Compound & Symmetry & Theory & Remark & Result & observed \\
\hline
K₂MnO₃ & Cmcm & r²SCAN+U & - & largest local moment 2.40 Bohr magnetons; magnetization 0.00 T; energy advantage of parallel spin alignment over the best alternative arrangement -11 meV per magnetic atom & - \\
Sr2MnReO6 & I4/mmm & PBE & - & largest local moment 2.98 Bohr magnetons; magnetization 0.21 T; Fermi-level spin polarization magnitude 69 %; energy advantage of parallel spin alignment over the best alternative arrangement 54 meV per magnetic atom & Sr2MnReO6 (double perovskite, P21/c): saturation moment per atom 0.28 μB (4.2 K, at 5 T) \\
CaCrF₆Na & P3̄1c & r²SCAN+U & the magnetic order is undecided & largest local moment 2.41 Bohr magnetons; magnetization 0.29 T; energy advantage of parallel spin alignment over the best alternative arrangement 0.0 meV per magnetic atom & - \\
B₆Ni₂₁Np₂ & Fm3̄m & r2SCAN & the magnetic order is undecided & largest local moment 2.80 Bohr magnetons; magnetization 0.19 T; Fermi-level spin polarization magnitude 26 % & - \\
Np₂Pt₃Si₄ & Amm2 & r2SCAN & - & largest local moment 3.75 Bohr magnetons; magnetization 0.00 T; Fermi-level spin polarization magnitude 0.0 % & - \\
FMnNa₂O₃Sc & P6₃mc & r²SCAN+U & - & largest local moment 3.96 Bohr magnetons; magnetization 0.00 T; energy advantage of parallel spin alignment over the best alternative arrangement -139 meV per magnetic atom & - \\
RuSbO4 & I41md & r2SCAN & - & largest local moment 0.56 Bohr magnetons; magnetization 0.00 T; energy advantage of parallel spin alignment over the best alternative arrangement -12.5 meV per magnetic atom & - \\
Ca₂EuMg₂ & P4₂/mnm & PBE & - & largest local moment 6.94 Bohr magnetons; magnetization 0.00 T; Fermi-level spin polarization magnitude 0.0 %; energy advantage of parallel spin alignment over the best alternative arrangement -10 meV per magnetic atom & - \\
CaCu₂La₂O₆ & I4/mmm & r2SCAN & - & largest local moment 0.47 Bohr magnetons; magnetization 0.00 T; energy advantage of parallel spin alignment over the best alternative arrangement -43 meV per magnetic atom & - \\
BaMn2N2 & P-3m1 & r2SCAN & - & largest local moment 3.36 Bohr magnetons; magnetization 0.00 T; Fermi-level spin polarization magnitude 0.0 %; energy advantage of parallel spin alignment over the best alternative arrangement -501 meV per magnetic atom & - \\
Co₁₅Cu₂Lu₂ & C2/m & r2SCAN & - & largest local moment 1.93 Bohr magnetons; magnetization 1.24 T; Fermi-level spin polarization magnitude 60 %; energy advantage of parallel spin alignment over the best alternative arrangement 87 meV per magnetic atom & - \\
FeO₃Ti & P3̄1c & r²SCAN+U & the magnetic order is undecided & largest local moment 3.54 Bohr magnetons; magnetization 0.00 T; energy advantage of parallel spin alignment over the best alternative arrangement 0.0 meV per magnetic atom & FeO3Ti (ilmenite, R-3): ordered moment 4 μB (for Fe) \\
Ba₂FeNiO₆ & R3̄m & PBE+U & the magnetic order is undecided & largest local moment 2.56 Bohr magnetons; magnetization 0.35 T; energy advantage of parallel spin alignment over the best alternative arrangement 0.0 meV per magnetic atom & - \\
Be₂Gd₂O₄Te & C222 & PBE & - & largest local moment 6.78 Bohr magnetons; magnetization 0.00 T; energy advantage of parallel spin alignment over the best alternative arrangement -4 meV per magnetic atom & - \\
CoMnSi & P6̄2m & r2SCAN & - & largest local moment 3.33 Bohr magnetons; magnetization 1.37 T; Fermi-level spin polarization magnitude 72 %; energy advantage of parallel spin alignment over the best alternative arrangement 94.3 meV per magnetic atom & CoMnSi (TiNiSi type, Pnma): ordered moment 3 μB (for Mn, approximate) \\
ThCr2Si2-type As₂BaCo₂ & - & r2SCAN & - & largest local moment 1.12 Bohr magnetons; magnetization 0.00 T; Fermi-level spin polarization magnitude 0.0 %; energy advantage of parallel spin alignment over the best alternative arrangement -8.2 meV per magnetic atom & - \\